Al/Ta co-substituted anatase TiO$_{2}$ with 1 Al and 1 Ta on the Ti sublattice per 16 f.u., stress-free, lowest-energy arrangement identified by LDA (remark: the same calculation in r2SCAN+rVV10 missed its lab check; these methods wrongly put other TiO2 phases below rutile) → E$_{rel}$ (rutile reference) -17.2 meV per formula unit
the reaction Ru(CH2CHCHCH2)(CO)3(g) + 2 H2(g) → Ru(s) + 3/2 C2H4(g) + 3 CO(g) + CH4(g) by rev-vdW-DF2 (remark: this method missed its lab check, putting depositions too far uphill) → electronic reaction energy ΔE$_{r}$ 1.53 eV, Gibbs free energy of reaction at 200 °C and 1 bar partial pressure of each gas -0.33 eV, Gibbs free energy of reaction at 300 °C and 1 bar partial pressure of each gas -0.73 eV, Gibbs free energy of reaction at 400 °C and 1 bar partial pressure of each gas -1.12 eV
monoclinic HfO2(010) between Pt(111) electrodes, O atom (bonded to 4 Hf at 2.13 to 2.31 Å; 4.2 Å into the monoclinic HfO2(010) from the electrode's outer plane) in a stack by r2SCAN (remark: one small model of the interface) → Bader atomic charge Q$_{B}$(O) in the electronic ground state -1.35 e, screening charge (electrons gained) on the core-hole atom in bands within roughly 1 eV of E$_{F}$ 0.00
amorphous InGaZnO_x (In/Ga/Zn molar ratio 2/1/1), In atom (bonded to 6 O; 2.69 Å from the defect) at interstitial H (charge -1; as a hydroxyl; nearest metals In at 2.5 Å, In at 2.7 Å, Zn at 2.8 Å, Zn at 2.8 Å and In at 2.9 Å) by r2SCAN (remark: such values missed their lab check, which had only other elements; a learned potential made the glass; the structure isn't a minimum in HSE06; metals trap two of the electrons, and in HSE06 such forms are almost never as stable as charge +1; includes a lasting rearrangement of the glass) → quadrupole coupling constant C_Q of ¹¹⁵In 154 MHz, electric field gradient asymmetry parameter 0.85